First-principles data

Q: What does RPBE ΔSCF on r2SCAN+rVV10 geometries give for an S atom (bonded to C) of intact adsorbed COS on adsorbate-free Ir(111) (surface coverage 0.98 nm⁻²) (remark: not checked against measurements; at best metastable, as a reacted form is lower)?
A: The S 2p3/2 binding energy shift relative to S bonded to C in gas-phase COS (work function of the adsorbate-free surface added) is -3.30 eV.

Task: estimate the RPBE ΔSCF on r2SCAN+rVV10 geometries result for an S atom (bonded to 2 H, and to Co of the surface) of intact adsorbed H2S on bare CoSi2(111), ending in a Si-Co-Si trilayer (coverage 0.91 per nm²) (remark: not checked against measurements; at best metastable, as a reacted form is lower).
Answer: shift in S 2p3/2 core ionisation energy (binding energy plus adsorbate-free surface work function) relative to sulfur attached to 2 H in H2S gas -1.29 eV

Task: estimate the PBEsol ΔSCF on r2SCAN+rVV10 geometries result for an S atom (in C2H5S; bonded to C, and to Zr of the surface; accepting 2 H bonds from O) of reacted EtSH (split into C2H5S (on Zr) and H (on O)) on hydroxylated m-ZrO2(-111) at a bridging OH coverage of 4.5 nm⁻² (surface coverage 0.75 nm⁻²) (remark: not checked against measurements; other products may be lower).
Answer: binding-energy shift ΔE_b of the S 2p3/2 photoelectron peak from that of S bound to H and C in gas-phase EtSH -3.06 eV

Task: estimate the RPBE ΔSCF on r2SCAN+rVV10 geometries result for an S atom (in C2H5S; bonded to C, and to 3 Ru of the surface) of the adsorbed product of the step EtSH → SEt* + H* (EtSH dissociates at a bond to H) on adsorbate-free Ru(0001) (surface coverage 0.99 nm⁻²) (remark: not checked against measurements; the product may have lower forms).
Answer: core-level S 2p3/2 binding-energy shift (relative to S bonded to H and C in gaseous EtSH, after adding the adsorbate-free surface's work function) -1.45 eV

Task: estimate the PBEsol ΔSCF on r2SCAN+rVV10 geometries result for an S atom (bonded to 3 Cu of the surface) of adsorbed atomic S on bare Cu(111) (coverage 1.14 per nm²) (remark: not checked against measurements).
Answer: shift in S 2p3/2 core ionisation energy (binding energy plus adsorbate-free surface work function) relative to sulfur attached to 2 H in H2S gas -4.38 eV

Q: What does HSE06 ΔSCF on r2SCAN+rVV10 geometries give for an S atom (bonded to 2 C) of intact adsorbed thiophene on bare Si(100), with buckled dimers (p(2×2)) (coverage 0.85 per nm²) (remark: not checked against measurements)?
A: The core-level S 2p3/2 binding-energy shift (relative to S bonded to 2 C in gaseous thiophene) is -2.45 eV.

Q: What does PBEsol ΔSCF on r2SCAN+rVV10 geometries give for an S atom (in CH3S; bonded to C, and to 3 Co of the surface) of reacted MeSH (split into CH3S (on Co) and H (on Co)) on adsorbate-free Co(0001) (surface coverage 1.19 nm⁻²) (remark: not checked against measurements; other products may be lower)?
A: The core-level S 2p3/2 binding-energy shift (relative to S bonded to H and C in gaseous MeSH, after adding the adsorbate-free surface's work function) is -1.98 eV.

Task: estimate the RPBE ΔSCF on r2SCAN+rVV10 geometries result for an S atom (bonded to H and C, and to Mo of the surface; donating an H bond to O) of intact adsorbed MeSH on p(2×1)-O/Mo(110) (0.5 ML, threefold hollow) (surface coverage 0.89 nm⁻²) (remark: not checked against measurements; at best metastable, as a reacted form is lower).
Answer: core-level S 2p3/2 binding-energy shift (relative to S bonded to H and C in gaseous MeSH, after adding the adsorbate-free surface's work function) -0.76 eV

Task: estimate the HSE06 ΔSCF on r2SCAN+rVV10 geometries result for an S atom (in a molecule with no bond to the surface; bonded to H and C; accepting an H bond from O) of intact adsorbed PhSH on α-cristobalite SiO2(101) with 4.9 Q³ silanols/nm² (surface coverage 0.61 nm⁻²) (remark: not checked against measurements).
Answer: core-level S 2p3/2 binding-energy shift (relative to S bonded to H and C in gaseous PhSH) -0.17 eV

Task: estimate the PBEsol ΔSCF on r2SCAN+rVV10 geometries result for an S atom (in ClOS; bonded to O and Cl, and to O of the surface) of reacted SOCl2 (split into ClOS (on Hf and O) and Cl (on Hf)) on hydroxylated monoclinic HfO2(-111), with 2.3 terminal OH and 2.3 bridging OH per nm² (coverage 0.76 per nm²) (remark: not checked against measurements; other products may be lower; less sure, as electrons probably drifted into a level that the hole pulls down).
Answer: ΔBE(S 2p3/2) vs. S bonded to O and 2 Cl in SOCl2(g) -1.89 eV